Simulation summary

r2SCAN+U predicts that orthorhombic Al$_{2}$Mo$_{3}$O$_{12}$ has a D$_{calc}$ of 3.42 g/cm³ and an energy above the convex hull of competing phases of -25 meV/atom.